{"formula": "GdB₂C₂", "sg": "P4/mbm, no. 127", "xc": "r2SCAN", "quadrupole coupling size (B) [MHz]": 1.48, "highest NQR line (B) [MHz]": 0.747, "field gradient Vzz (C) [×10²¹ V/m²]": 1.96, "field gradient's asymmetry (C)": 0.16}
{"formula": "Ba₆PtAu₂In", "sg": "R3, no. 146", "xc": "r2SCAN", "nearest neighbours (Ba–Pt) [Å]": 3.16, "nearest neighbours (Ba–Au) [Å]": 3.30, "nearest neighbours (Ba–In) [Å]": 3.53}
{"formula": "YZrB4", "sg": "P6/mmm", "xc": "r2SCAN", "states at the Fermi level per eV per atom of its element (Y 4d)": 0.53, "states at the Fermi level per eV per atom of its element (Zr 4d)": 0.43, "states at the Fermi level per eV per atom of its element (B 2p)": 0.083}
{"formula": "AgAu₅Al₂", "sg": "Immm, no. 71", "xc": "r2SCAN", "bulk modulus [GPa]": 119}
{"formula": "BaCaAg", "sg": "P21/c", "xc": "r2SCAN", "mean Bader basin volume (Ba) [Å³]": 36.3, "mean Bader basin volume (Ca) [Å³]": 29.4, "mean Bader basin volume (Ag) [Å³]": 48.6}
{"formula": "CoPO4", "sg": "C2221", "xc": "r2SCAN+U", "mean spins with what they induce (Co) [μB]": 4}
{"formula": "CaLa₃Pd₁₂", "sg": "P4/mmm, no. 123", "xc": "r2SCAN", "absorption of a small sphere in water (400 to 700 nm) [μm²/μm³]": 10, "absorption of a small sphere in water (700 to 1350 nm) [μm²/μm³]": 5.9}
{"formula": "Tl₃CoBr₅", "sg": "I4/mcm, no. 140", "xc": "HSE06", "sizes of the largest moments within atomic spheres (Co) [μB]": 2.60}